Calculated properties

r2SCAN+U+rVV10 run on Na2InVBr6 (P1) finished: Br 4p-band center vs. VBM (occupied states) = -2.62 eV
hybrid DFT (HSE06) run on PbInTiBr6 (P1) finished: calculated minimum direct band gap = 2.22 eV, calculated band gap including spin-orbit coupling = 2.17 eV
DFT (r2SCAN) run on CoRuSn4 (I422), 99Ru Mössbauer spectrum finished: isomer shift at Ru nuclei with respect to a metallic Ru absorber = -0.61 mm/s
DFT (r2SCAN) run on Y6IrCu5 (Cmmm) finished: hyperbolic bandwidth = 0.00 eV, interband ε_2 averaged over 800–2500 nm = 27
DFT (r2SCAN) run on Mg2Au6Al (P42/mnm) finished: V_zz(Mg) = 0.16 ×10²¹ V/m², quadrupole asymmetry parameter for magnesium = 0.88, magnitude of e²qQ/h at the Mg site = 0.774 MHz, highest zero-field quadrupole resonance frequency of the Mg nuclei = 0.209 MHz, V_zz(Al) = 0.99 ×10²¹ V/m², quadrupole asymmetry parameter for aluminum = 0.93
DFT (r2SCAN) run on Zr4ZnGa (P4/mcc) finished: magnitude of e²qQ/h at the Zn site = 16.7 MHz, highest zero-field quadrupole resonance frequency of the Zn nuclei = 5.00 MHz, V_zz(Ga) = 6.95 ×10²¹ V/m², quadrupole asymmetry parameter for gallium = 0.00, magnitude of e²qQ/h at the Ga site = 28.7 MHz, highest zero-field quadrupole resonance frequency of the Ga nuclei = 14.4 MHz
hybrid DFT (HSE06) run on Sr8Rh3TaO16 (I-4) finished: calculated E_gap = 0.36 eV
DFT (r2SCAN) run on Nb3CuC (Cmcm) finished: L* (CIELAB colour) = 79, CIELAB a* (+ red, − green) = 0.00, colour coordinate b* = 6, CIELAB chroma = 6
r2SCAN shifted to the HSE06 gap run on LiBe4P3 (R-3m) finished: ordinary-ray index of refraction at a wavelength of 589 nm = 3.17, refractive index for 589 nm light polarised parallel to the c-axis = 3.27
hybrid DFT (HSE06) run on AgGaGeTe4 (I-4) finished: calculated E_gap = 1.15 eV
DFT (r2SCAN) run on Zr3Rh4 (R-3) finished: unscreened free-carrier plasma energy ħω_p = 2.53 eV, lowest unscreened intraband plasma energy over electric-field directions = 2.47 eV, lowest plasmon energy ħω_pl = 11.12 eV, solar absorptance α_s (opaque) = 43 %, VLT (10 nm film) = 21 %, hyperbolic bandwidth = 0.00 eV
hybrid DFT (HSE06) run on La2Pd3PtSb4 (P-4m2) finished: calculated band gap including spin-orbit coupling = 0.00 eV
DFT (r2SCAN) run on MgPd2Bi (P4/mmm) finished: V_zz(Mg) = 1.20 ×10²¹ V/m², quadrupole asymmetry parameter for magnesium = 0.00, magnitude of e²qQ/h at the Mg site = 5.77 MHz, highest zero-field quadrupole resonance frequency of the Mg nuclei = 1.73 MHz, V_zz(Pd) = -2.77 ×10²¹ V/m², quadrupole asymmetry parameter for palladium = 0.00
DFT (r2SCAN) run on Ba2In3Ge (Pmm2) finished: ρλ product along the least favorable axis = 42.6 ×10⁻¹⁶ Ω m²
r2SCAN+rVV10 run on La4Sb2PSe (P2/m) finished: total DOS at the Fermi energy calculated with SOC = 0.29 per eV per atom
DFT (r2SCAN) run on FeNi2Pt9 (P4/mmm) finished: total DOS at the Fermi energy calculated with SOC = 1.16 per eV per atom, atomization energy per atom with SOC = 5.15 eV atom⁻¹
DFT (r2SCAN) run on Ca2Zn2Ga (C2/m) finished: interband contribution to ε_2 at 3 eV = 7.9, interband contribution to ε_2 at 5 eV = 4.3
DFT (r2SCAN) run on Cu2AlBS4 (I-4) finished: ab-plane hole mass = 1.6 mₑ, m*_h,∥c = 1.2 mₑ
DFT (r2SCAN) run on CaMg2In9 (P4/mmm) (remark: metallic, and in good metals electrons carry most of the heat) finished: B/G ratio = 3.49, longitudinal speed of sound = 3.12 km s⁻¹, sound velocity v_T (shear mode) = 1.42 km s⁻¹, average elastic wave velocity v_m = 1.60 km s⁻¹, Debye temperature (Θ_D) = 164 K, theoretical minimum κ_L = 0.39 W/m-K
DFT (r2SCAN) run on Zr2Nb2Ru (I4/mmm) finished: real relative permittivity (n² − k²) at 633 nm = -0.79, ε_2 at 633 nm = 26
r2SCAN+U run on KAg2CeI6 (R-3) finished: calculated E_gap = 2.11 eV
r2SCAN+U+rVV10 run on Mo2OF8 (C2/m) finished: effective density of states in the valence band at 300 K = 1e+21 per cm³, E(VB) − E(VB−1) in the spin channel of the valence-band maximum = 0.11 eV
DFT (r2SCAN) run on strontium stannate (P21/c) finished: K_0 = 122 GPa
r2SCAN+U+rVV10 run on K2LiMnBr5 (Cmc21) finished: mean Bader atomic volume of potassium = 21.1 Å³, mean Bader atomic volume of lithium = 4.2 Å³, mean Bader atomic volume of manganese = 14.4 Å³, mean Bader atomic volume of bromine = 40.2 Å³
r2SCAN shifted to the HSE06 gap run on Cs2Pd(SO4)2 (P-1) finished: refractive index at 26° from [001] at a wavelength of 589 nm = 1.56, refractive index at 589 nm in a direction 26° from the b axis = 1.68, refractive index at 589 nm in a direction 25° from the a axis = 1.72
DFT (r2SCAN) run on BaFe4B4 (P42/n) finished: N(E_F) = 0.24 per eV per atom
r2SCAN+rVV10 run on Ag8GeTe6 (Pmn21) finished: electron effective mass m_n* (density of states) = 0.32 mₑ, conduction-band effective DOS at 300 K = 4.6e+18 per cm³, splitting between the lowest and second-lowest conduction bands = 0.42 eV, hole effective mass m_h* = 0.89 mₑ, m_dh* = 1.2 mₑ, effective density of states in the valence band at 300 K = 3.5e+19 per cm³
DFT (r2SCAN) run on Gd3CdAlS7 (P63) finished: V/N = 21.7 Å^3/atom
DFT (r2SCAN) run on ScMg5In2 (Amm2) finished: interband contribution to ε_2 at 3 eV = 14, interband contribution to ε_2 at 5 eV = 2.5
DFT (r2SCAN) run on SrMg12 (I4/mmm) finished: interband contribution to ε_2 at 0.5 eV = 152, interband contribution to ε_2 at 0.75 eV = 69, interband contribution to ε_2 at 1 eV = 54, interband contribution to ε_2 at 1.25 eV = 49, interband contribution to ε_2 at 1.5 eV = 31, interband contribution to ε_2 at 2 eV = 13
DFT (r2SCAN) run on La4InSi (P21/m) finished: ρλ product along the least favorable axis = 44.8 ×10⁻¹⁶ Ω m², spin polarization P of the electric current = 2 %
DFT (r2SCAN) run on RbCuUS4 (P-1) finished: effective electron mass at 9° to the ab-plane normal = 3.9 mₑ, m_e* at 9° from a = 8.1 mₑ